Computed values

Tm4Ba3O9 (R32) / r2SCAN meta-GGA / ε_inf: 3.92 / n: 1.98 / birefringence δ: 0.035 / below-gap reflectance: 0.108 / electronic polarisability: 30.7 Å³ per formula unit / highest longitudinal-optic (LO) polar mode frequency: 693 1/cm
α-zirconium oxyphosphate / HSE06 hybrid DFT / ε_inf: 3.07 / n: 1.75 / birefringence δ: 0.033 / below-gap reflectance: 0.075 / electronic polarisability: 16.9 Å³ per formula unit